First-principles data

Ra2ScPtO6 (space group Fm-3m), neutral O vacancy, 40-atom cell
functional: r2SCAN
density of states within about 0.4 eV of the Fermi level: 0.521 states/eV per atom

hexagonal palladium monotelluride, vanadium dopant on a Pd site, 1 out of 16
functional: r2SCAN
density of states within about 0.4 eV of the Fermi level: 0.545 states/eV per atom
spin polarisation near the Fermi level: 6.67 %
net spin moment of the cell: 2.886 μB
largest spin moment on one atom: 2.448 μB

V6AlSn (space group Pm-3)
functional: LDA
density of states within about 0.4 eV of the Fermi level: 1.417 states/eV per atom
spin polarisation near the Fermi level: -1.16 %
largest spin moment on one atom: 0.036 μB

Co5NiSe8 (space group I-4m2, No. 119), neutral Co vacancy (4-fold site), supercell of 28 atoms
functional: LDA
density of states within about 0.4 eV of the Fermi level: 0.680 states/eV per atom

La2Y4Sn3O2 (space group I4/mmm)
functional: MS1
density of states within about 0.4 eV of the Fermi level: 0.523 states/eV per atom

TaPd (space group P4/nmm, No. 129), Mn dopant on a Ta site, 1 out of 16
functional: PBEsol
density of states within about 0.4 eV of the Fermi level: 0.558 states/eV per atom
spin polarisation near the Fermi level: 9.09 %
net spin moment of the cell: 4.361 μB
largest spin moment on one atom: 3.601 μB

Y5Ag2In (space group I4/mcm, No. 140), neutral O interstitial defect, supercell of 32 atoms
functional: LDA
density of states within about 0.4 eV of the Fermi level: 1.197 states/eV per atom

Ca6LaTe8 (space group I4/mmm), neutral H interstitial, 30-atom cell
functional: HSE06
density of states within about 0.4 eV of the Fermi level: 0.278 states/eV per atom

Ta3B4 (space group Immm, No. 71), Cl dopant on a B site (9-fold site), 1 out of 20
functional: BEEF-vdW
density of states within about 0.4 eV of the Fermi level: 0.287 states/eV per atom

Pt9ZnIn2 (space group P4/mmm), Au substituting for Pt (site 1 of 4), 1 in 18
functional: WC
density of states within about 0.4 eV of the Fermi level: 0.700 states/eV per atom

Rh4Co (space group C2/m, No. 12)
functional: r2SCAN
density of states within about 0.4 eV of the Fermi level: 1.242 states/eV per atom
spin polarisation near the Fermi level: -10.13 %
largest spin moment on one atom: 2.140 μB

Rb2AcOsO6 (space group Fm-3m, No. 225)
functional: r2SCAN
density of states within about 0.4 eV of the Fermi level: 0.507 states/eV per atom